{"compound": "Sr2CaAg3", "space_group": "P-3m1", "method": "r2SCAN+D3(BJ)", "volume per atom [Å³ per atom]": 27.3}
{"compound": "V3Mo", "space_group": "Cmcm", "system": "(001) surface, 6.4 Å film", "method": "hybrid DFT (HSE06)", "remark": "doubtful: it includes the strain energy of another functional's geometry", "surface energy [J m⁻²]": 2.88}
{"compound": "ScNa2KBr6", "space_group": "R3", "system": "Zr_Sc center, 1-in-4 replacement", "method": "DFT (r2SCAN)", "theoretical largest gap near EF [eV]": 3.204, "theoretical occupied-unoccupied gap [eV]": 0.588}
{"compound": "BiCu6PS8", "space_group": "F-43m", "method": "PET-OMat-S (machine-learned potential)", "bulk elastic modulus [GPa]": 66}
{"compound": "ZnMnIn2F6", "space_group": "Fm-3m", "method": "PBEsol+DMFT", "maximum long-time d-shell magnetic moment in the paramagnetic phase [μ_B]": 4.908, "largest instantaneous d-shell magnetic moment [μ_B]": 4.917}
{"compound": "MgCuAs", "space_group": "P63mc", "method": "DFT-PBEsol", "elastic constant C44 [GPa]": 40.35, "Poisson's ratio νH in the Hill approximation": 0.337, "polycrystalline longitudinal sound velocity [km s⁻¹]": 4.806, "aggregate shear-wave velocity VS [km s⁻¹]": 2.384, "θD^el [K]": 315.3}
{"compound": "WRu2Zn", "space_group": "Fm-3m", "method": "DFT (r2SCAN)", "volume per atom [Å³ per atom]": 14.0}
{"compound": "pyrite-type CdSe2", "system": "Se_Cd^{0} center, 24-atom simulation cell", "method": "WC", "theoretical occupied-unoccupied gap [eV]": 0.000}
{"compound": "Cd6Te5Se", "space_group": "Cm", "method": "DFT (LDA)", "theoretical electronic band gap [eV]": 0.37}
{"compound": "Mg2LaPt", "space_group": "Cmcm", "system": "In substituting for Mg, 1 in 12", "method": "DFT (LDA)", "remark": "doubtful: it includes the strain energy of another functional's geometry", "energy of substitution [eV]": -0.48}
{"compound": "B3 AlSb", "system": "Na_Al center, 1-in-16 replacement", "method": "DFT (r2SCAN)", "remark": "doubtful: the moment doesn't fit the electron count, so bands are partly filled on this k-mesh", "M_tot per cell [μ_B]": 0.889, "largest atomic spin magnetic moment [μ_B]": 0.076}
{"compound": "SnSc7O12", "space_group": "P1", "system": "intermediate pair", "method": "DFT-PBEsol", "remark": "doubtful: the reference from which the result counts may be unsound", "pair interaction energy E_int (negative values indicate attraction) [eV]": -0.926}
{"compound": "W2Nb2CN3", "space_group": "P3m1", "method": "PET-OMat-S (machine-learned potential)", "GH [GPa]": 207.9, "Hill Young's modulus EH [GPa]": 517.8, "elastic constant C11 [GPa]": 616.6, "elastic constant C12 [GPa]": 201.2, "elastic constant C13 [GPa]": 175.9, "elastic constant C33 [GPa]": 715.7}
{"compound": "In2Sc6N (111)", "space_group": "Fm-3m", "system": "15.4 Å slab", "method": "hybrid DFT (HSE06)", "theoretical electronic band gap [eV]": 0.00}
{"compound": "PdFeTe4", "space_group": "P2/m", "method": "DFT-PBEsol", "magnetic moment per atom [μ_B/atom]": 0.10}
{"compound": "D022 VPt3", "space_group": "I4/mmm", "method": "rev-vdW-DF2", "DOS near EF (about ±0.4 eV) [states/eV per atom]": 0.973, "spin polarization near EF [%]": 19.28, "largest atomic spin magnetic moment [μ_B]": 0.575, "measured": "VPt3 (phase not stated): ordered moment 1 μB (for V, 1.7 K, atomically ordered)"}